{"formula": "hydroxylated (101) face of α-cristobalite SiO₂ with 4.9 OH nm⁻² present as single silanols", "case": "band of the O-C stretch of CH3 bonded to O (one mode per cell) at the reacting site after the step O-HfCl3* + MeOH → O-HfCl2(OMe)* + HCl (earlier: HfCl4 binds at O-H and loses Cl as HCl), computational cell 1.6 nm² in area", "xc": "PBEsol", "remark": "such values missed their lab check in r2SCAN+rVV10; the product may have lower forms", "ω_harm [1/cm]": 1109}